DFT results

With DFT-HSE06, we obtain for Nb on Al's site in α-Al2O3 in R-3c (charge +1, spin 1/2, about C1 symmetry, nucleus: Al with 6 O at 1.84 to 1.98 Å, 3.29 Å from the atom with the most spin) a ²⁷Al quadrupolar coupling constant of 2.33 MHz, an asymmetry parameter η of 0.61, a local spin population from Voronoi analysis of 0.005 electrons, a Ns↑ − Ns↓ in the atom's PAW sphere of 0.002 electrons, a p-orbital spin population in the atom's PAW sphere of 0.002 electrons and a d-projected spin magnetization within the atom's PAW sphere of 0.001 electrons.
With DD-PBE0 on HSE06 geometries, we obtain for the point defect Ru_{Al} in w-aluminum nitride (charge +2, spin 1/2, about Cs symmetry, nucleus: Al with 4 N at 1.86 to 1.96 Å, 3.05 Å from the atom with the most spin, mean of 2 alike) a ²⁷Al quadrupolar coupling constant of 9.32 MHz and a local spin population from Voronoi analysis of 0.003 electrons.